First-principles data

At the DFT-r2SCAN level, monoclinic PbGe (C2/m, #12) (at p = 2 GPa) shows a density of electronic states g(E) within roughly 0.2 eV on either side of the Fermi level of 0.113 states/eV per atom.
According to DFT-HSE06, rhombohedral SnGe2C (R3m, #160) ((0001)-plane biaxial strain: -2%) has a density of electronic states g(E) within roughly 0.2 eV on either side of the Fermi level of 0.021 states/eV per atom.
According to DFT-r2SCAN, rhombohedral vanadium sesquisulfide (R-3c, #167) (at p = 4 GPa) has a density of electronic states g(E) within roughly 0.2 eV on either side of the Fermi level of 0.531 states/eV per atom.
At the DFT-PBEsol level, rhombohedral YSc2 (R-3m, #166) shows a density of electronic states g(E) within roughly 0.2 eV on either side of the Fermi level of 1.651 states/eV per atom, a mean Fermi velocity ⟨v_F⟩ of 2.186 10⁵ m/s, a Drude plasma energy ħω_p averaged over directions of 3.187 eV, an ω_p (basal plane) of 3.289 eV, a free-carrier plasma energy in the c direction of 2.971 eV and a product of resistivity and electron mean free path, averaged over directions of 12.84 10⁻¹⁶ Ω m².
According to r²SCAN+SOC, tetragonal Cd2SnSiBi4 (I-42m, #121) has a density of electronic states g(E) within roughly 0.2 eV on either side of the Fermi level of 0.212 states/eV per atom.
According to r²SCAN+SOC, HfTaNbIr (F-43m) has a density of electronic states g(E) within roughly 0.2 eV on either side of the Fermi level of 0.806 states/eV per atom and a mean Fermi velocity ⟨v_F⟩ of 3.403 10⁵ m/s.
According to DFT-PBEsol, cubic Zr6InSi (Pm-3, #200) has a density of electronic states g(E) within roughly 0.2 eV on either side of the Fermi level of 1.328 states/eV per atom, a VRH shear modulus G of 45.03 GPa, an E_Hill of 119.0 GPa, a C11 of 200.3 GPa, a C12 of 66.96 GPa and a C44 of 34.46 GPa.
At the HSEsol level, Y3Ge2 (R-3m) shows a density of electronic states g(E) within roughly 0.2 eV on either side of the Fermi level of 0.841 states/eV per atom.